First-principles data

With DFT-LDA, we obtain for a 2D form of OsTlOCl₄ [C2/m] (2-layer slab) (remark: doubtful) a cleaving energy of 0.32 J m⁻².